Calculated properties

Formula & Symmetry & Case & Functional & Lattice strain Δd/d$_0$ of the (0001) planes [%] \\
\hline
trigonal InSiTe$_3$ & P-31m & ε$_{biax}$ = +1% in the (0001) plane & HSE06+D3 & -0.543 \\